## Cd2SeTe (space group R3m), -2% biaxial strain in the (0001) plane
PBE+D3(BJ) results
energy relative to the unstrained cell: 5.807 meV/atom
mean in-plane stress, positive in tension: -1.473 GPa

## ordered Ba0.5Sr0.5TiO3 (space group R3m, rhombohedral), (0001)-plane biaxial strain: -2.4%, cell clamped out of plane
PBE results
energy relative to the unstrained cell: 16.80 meV/atom
mean in-plane stress, positive in tension: -8.909 GPa

## Ga3AlN4 (space group Pm), -2.25% biaxial strain in the (001) plane
PET-OMAD-S (machine-learned potential) results
energy relative to the unstrained cell: 13.45 meV/atom
mean in-plane stress, positive in tension: -8.738 GPa

## Bi3SbSe3Te3 (space group R3m, rhombohedral), shear strain of +3% between the [11-20] and [1-100] directions
PET-MAD-S 1.6+D3(BJ) (machine-learned potential) results
energy relative to the unstrained cell: 2.064 meV/atom
shear stress: 0.706 GPa